DFT results

[PBE0-D3(BJ)//ωB97X-D3(BJ)] the gas-phase dissociative electron attachment e⁻ + SiCl3I → SiCl2I⁻ + Cl (remark: not checked against measurements): thermochemical threshold energy at 0 K = 1.48 eV
[ωB97M-V without VV10//ωB97X-D3(BJ)] gaseous CF3CF2CHF2, name: 1,1,1,2,2,3,3-heptafluoropropane: dipole moment = 1.45 D, mean static electronic polarizability = 6.68 Å³
[DFT (r2SCAN)] LiNbO3 (R3c, No. 161), LiNbO3 prototype, fully relaxed shear in the (0001)[2-1-10] slip system: true shear stress (at 1.4% shear strain) = 0.83 GPa, true shear stress (at 3.5% shear strain) = 2.10 GPa, true shear stress (at 7% shear strain) = 4.30 GPa, true shear stress (at 10.5% shear strain) = 6.13 GPa, true shear stress (at 12.2% shear strain) = 6.80 GPa, true shear stress (at 14% shear strain) = 7.12 GPa
[RPBE on rescaled rev-vdW-DF2 geometries] Cl_Co in CoSi2(111) (Si-terminated, site depth 3.8 Å) (remark: the same calculation in rev-vdW-DF2 missed its lab check on pure metals; the thin clean slab is slightly more stable with its upper planes slid): substitution energy (Cl taken from gaseous HCl minus ½ H2, Co returned to ferromagnetic solid Co) = 4.21 eV
[DFT (PBEsol)] Mn_2 cluster adsorbed on the α-cristobalite SiO2(101) surface at a coverage of 4.9 single silanols/nm², most stable structure located, not reacted with the substrate (remark: the same calculation in r2SCAN+rVV10 missed its lab check): binding energy per atom against isolated adatoms (positive if bound) = 0.34 eV, energy to detach one atom as an isolated adatom = 0.68 eV, binding energy per atom against free atoms (positive if bound) = 0.82 eV
[ωB97M-V//ωB97X-D3(BJ)] the gas-phase dissociative electron attachment e⁻ + SiHBrI2 → SiHI2⁻ + Br (remark: not checked against measurements): thermochemical threshold energy at 0 K = 0.85 eV
[HISS] monoclinic HfO2 (P21/c), As on O's site, on the O site with 4 Hf neighbours at a mean 2.20 Å, net spin 0 μB at charge +3 and 1 μB at charge +2, in a metastable form at charge +2 (remark: it has rearranged away from the named sites; one charge is never the lowest (negative U); from an extrapolated curve; such barriers missed their lab check, and real ones can be far lower): classical capture barrier from the configuration-coordinate curves (electron capture at charge +3) = 0.08 eV
[ωB97X-D3(BJ)] gaseous SiBr(NH2)3: dipole moment = 2.72 D
[PBE0-D3(BJ)] gaseous HfI4: Hf-I distance (centre to ligand) = 2.661 Å, intrinsic atomic orbital charge on the central Hf = 0.80 e, Bader charge on the central Hf = 2.05 e
[ωB97M-V//ωB97X-D3(BJ)] gaseous XeF, name: xenon monofluoride (remark: spin-contaminated): Xe 5p share of the orbital emptied by vertical ionization = 88 %, F 2p share of the orbital emptied by vertical ionization = 11 %, root-mean-square radius of the orbital emptied by vertical ionization = 1.5 Å
[r2SCAN-D4//PBE0-D3(BJ)] gas-phase reaction Sn(nPr)Cl3 → SnHCl3 + propene (remark: not checked against measurements): activation enthalpy at 298 K (one step) = 268.3 kJ/mol
[r2SCAN+rVV10] bare C54-TiSi2(001), reaction MoO2Br2 → MoOBr2* + O*, 1.57 nm² cell (remark: other bonds change too; the slab has a lower form): Bader charge of the reacting Mo atom at the transition state = 0.88 e, Bader charge of the reacting O atom at the transition state = -1.43 e
[CCSD(T)//PBE0-D3(BJ)] gas-phase reaction ScEt3 → ScHEt2 + C2H4 (remark: not checked against measurements; the saddle lies below the separated products): activation enthalpy at 298 K (one step) = 75.9 kJ/mol
[HSE06 on r2SCAN geometries] In-Ga-Zn oxide (amorphous, 3:1:2 metal atomic ratio), O atom (bonded to 2 In and 1 Zn; 3.23 Å from the defect) at interstitial H (charge +1; as a hydroxyl; nearest metals Zn at 2.3 Å, Zn at 2.3 Å, Zn at 2.5 Å, In at 2.6 Å and In at 2.7 Å) (remark: such values missed their lab check; a learned potential made the glass): quadrupole coupling C_Q of ¹⁷O = 4.88 MHz
[hybrid DFT (HSE06)] amorphous HfO2 on amorphous Al2O3, O atom (bonded to 3 Hf at 2.04 to 2.21 Å; 5.0 Å from the defect's centre; 4.3 Å into the amorphous HfO2 from the interface) at an O vacancy (charge +1; spin moment 1 μB; 1.7 Å into the amorphous HfO2 from the interface) in a stack (remark: one small model of the interface; includes a wider rearrangement of the stack; the carrier is trapped on other atoms nearby): intrinsic-atomic-orbital (IAO) charge of O (ground state) = -0.78 e
[LAK on r2SCAN geometries] In-Ga-Zn oxide (amorphous, 2:1:2 metal atomic ratio), Ga atom (bonded to 4 O; 3.56 Å from the defect) (the higher in coupling of 2 such) at an O vacancy holding one H (charge +1; as H on metal; the missing O was bonded to 1 In and 2 Ga; nearest metals Ga at 2.1 Å, Ga at 2.4 Å, In at 2.7 Å, Zn at 3.2 Å and Zn at 3.2 Å) (remark: such values missed their lab check; a learned potential made the glass; the sign means little, as η is near 1): quadrupole coupling C_Q of ⁷¹Ga = 16.8 MHz
[hybrid DFT (HSE06)] HfSiO4 (I41/amd, No. 141), v_Hf center, charge -3, spin 1/2, about Cs symmetry, nucleus: Hf with 8 O at 2.11 to 2.26 Å, 4.56 Å from the atom with the most spin (remark: this charge is never the stable one; the isotropic part lacks core polarization): principal ¹⁷⁷Hf hyperfine value (smallest in size) = -1.40 MHz, principal ¹⁷⁷Hf hyperfine value (middle in size) = -1.44 MHz, principal ¹⁷⁷Hf hyperfine value (largest in size) = -1.60 MHz
[r2SCAN ΔSCF] amorphous HfO2 between TaN(001) electrodes with 4.8 more O per nm², O atom (bonded to 2 Hf at 2.01 to 2.10 Å and 1 Ta at 2.38 Å; 1.8 Å from the defect's centre; 2.2 Å into the amorphous HfO2 from the electrode's outer plane) at an O vacancy (3.8 Å into the amorphous HfO2 from the electrode's outer plane) in a stack (remark: atoms' shifts narrowly missed their lab check; one small model of the interface; the stack has a lower, rebuilt form; the shift's zero is unsure by a few tenths of an eV): core-level O 1s binding-energy shift (relative to the mean line 3 to 5.5 Å from the metal in the amorphous HfO2 without the defect) = 0.01 eV
[RPBE] Rh2Si (Pnma, No. 62), jump of one matrix silicon atom into an adjacent vacant silicon site, jump vector (-0.5, 0, -0.29) in fractional coordinates, jump length 3.46 Å (remark: not checked against measurements): energy barrier = 2.42 eV
[PBEsol ΔSCF on r2SCAN+rVV10 geometries] bare Al(111) slab, Hf atom (bonded to 4 N, and to 2 Al of the surface) of intact adsorbed Hf(NMe2)4, coverage 0.91 × 10¹⁴ cm⁻² (remark: not checked against measurements; less sure for a transition metal in a compound): core-level Hf 4f7/2 binding-energy shift (relative to Hf bonded to 4 N in gaseous Hf(NMe2)4, after adding the adsorbate-free surface's work function) = -0.28 eV
[RPBE on rescaled rev-vdW-DF2 geometries] one Ta atom replacing one Si atom 1.9 Å under the Si-terminated (011) face of PtSi, indexed with b < a < c (remark: the same calculation in rev-vdW-DF2 missed its lab check on pure metals): substitution energy (Ta taken from solid Ta, Si returned to solid Si) = 1.67 eV, segregation energy (from the like site 5.1 Å deep, negative if this site is favored) = -0.12 eV
[DFT (r2SCAN)] In-Ga-Zn oxide (amorphous, 1:3:2 metal atomic ratio), O atom (bonded to 2 Ga and 1 Zn; 3.07 Å from the defect) at an O vacancy (charge 0; the missing O was bonded to 1 In and 3 Ga; nearest metals Ga at 1.4 Å, Ga at 1.5 Å, Ga at 2.4 Å, In at 2.4 Å and Ga at 3.2 Å) (remark: not checked against measurements; a learned potential made the glass; with the core hole its sign may differ): initial-state O 1s binding-energy shift (relative to its element's mean in the defect-free film) = 0.33 eV, initial-state O 1s binding-energy shift (relative to the same atom without the defect) = -0.30 eV
[r2SCAN+rVV10] organosilicate glass (SiCOH) in porous form (methyl:Si = 2:3, cell formula Si27C18O45H54), reaction Si-O + H2 → Si-H + H-O of one molecule with one Si-O bond, averaged over 3 representative bonds (remark: barely checked against measurements; the glass is a bond-switching model; probably about 0.2 eV too low, to judge by coupled cluster on molecules): transition-state energy (relative to the free gas and the empty glass) = 2.71 eV, activation barrier (from the molecule's lowest state beside the bond) = 2.78 eV
[binary-encounter-Bethe (BEB) theory on Hartree-Fock orbitals with an ωB97M-V threshold] gaseous SeH, name: selenium monohydride (remark: not checked against measurements): electron-impact ionization rate coefficient (Maxwellian electrons, kT = 2 eV) = 2.1e-16 m³/s, electron-impact ionization rate coefficient (Maxwellian electrons, kT = 3 eV) = 1.6e-15 m³/s, electron-impact ionization rate coefficient (Maxwellian electrons, kT = 5 eV) = 9.1e-15 m³/s, electron-impact ionization rate coefficient (Maxwellian electrons, kT = 10 eV) = 4.1e-14 m³/s
[r2SCAN+rVV10] Si0.5Ge0.5(100)-(2×1) with H-capped dimers (one H per dimer atom) and adsorbed MoOCl4, coverage 0.82 × 10¹⁴ cm⁻², molecular state (remark: the gap nearly closes, so it's sensitive to the cell and method; one random arrangement of the alloy): net Bader charge on the adsorbate = -0.48 e, vacuum level shift on adsorption = 1.25 eV, magnitude of the adsorbate's Hirshfeld spin moment = 0.48 μB
[r2SCAN + one-dimensional multiphonon theory with HSE06 coupling] 4H-SiC, Ag_Si center, h configuration on the Si sublattice, M(q = -1) = 2 μ_B, M(q = -2) = 1 μ_B (remark: the spin is unsure; from an extrapolated curve; other routes probably dominate; such values missed their lab check badly, and real capture can be far faster): direct multiphonon capture cross-section at 300 K (electron capture at charge -1) = 2.3e-20 cm², direct multiphonon capture cross-section at 300 K (hole capture at charge -2) = 1e-22 cm²
[RPBE on r2SCAN geometries] Mo atom inserted into amorphous TaB2, starting positions at the largest voids, after relaxation, mean over sites (remark: the same calculation in r2SCAN missed its lab check; a learned potential made the glass; other atoms move most in some hops; single hops understate the barrier to diffusion): barrier of the easiest single hop = 2.57 eV, solution energy at the easiest hop's saddle (against bulk Mo) = 2.92 eV
[HSE06//r2SCAN+rVV10] fluorinated MgO (111) facet (13.1 bridging F/nm² before exchange) that has lost 1.1 O/nm² and gained 2 F for every O lost, 0.92 nm² surface cell (remark: a rebuilt layer, which a real surface needn't reach): shift of the vacuum level from the unmodified surface (against the potential deep in the slab) = 1.22 eV
[r2SCAN + spin-orbit coupling + Boltzmann transport with a constant relaxation time] ZrPdGe (Pnma, No. 62), DFT-r2SCAN optimised structure, b0 < a0 < c0 (remark: the same calculation in r2SCAN missed its lab check on Hall coefficients for a constant mean free path; its Fermi surface is small, so slight doping could change this greatly): ordinary weak-field Hall coefficient at 295 K (negative if electron-like) (field along a) = -257 ×10⁻¹⁰ m³/C, ordinary weak-field Hall coefficient at 295 K (negative if electron-like) (field along b) = 101 ×10⁻¹⁰ m³/C, ordinary weak-field Hall coefficient at 295 K (negative if electron-like) (field along c) = 105 ×10⁻¹⁰ m³/C, ordinary weak-field Hall coefficient at 295 K (negative if electron-like) (averaged over directions) = -17.1 ×10⁻¹⁰ m³/C
[r2SCAN+rVV10] antipolar o-ZrO2 (Pbca) with Ti substituted at 9.38% of the cation sites, unstressed, disorder represented by a single Zr29Ti3O64 quasirandom cell (remark: not checked against measurements): shortest edge of the pseudocubic cell = 5.000 Å, middle edge of the pseudocubic cell = 5.060 Å, longest edge of the pseudocubic cell = 5.233 Å
[RPBE on PBEsol geometries] Ir (Fm-3m, No. 225), substitutional W (Ir site) at the 1/2⟨110⟩ dislocation of 60° character, 1/2⟨110⟩(111) slip system, dislocation line along ⟨110⟩, one defect every 8.1 Å along the dislocation (remark: the same calculation in r2SCAN missed its lab check in other metals): binding energy to the dislocation (positive if they attract) = 0.30 eV
[DFT (r2SCAN)] wurtzite Al0.67Sc0.33N doped with 8.33% Ga on the cation sites, zero stress, single Al28Sc16Ga4N48 SQS, monodomain state (remark: the same calculation in r2SCAN+rVV10 missed its lab check): piezoelectric constant d33 = 19.5 pm/V, piezoelectric constant d31 = -7.1 pm/V, piezoelectric constant d15 = -2.4 pm/V, piezoelectric constant d33,f of a clamped film (along c) = 10.91 pm/V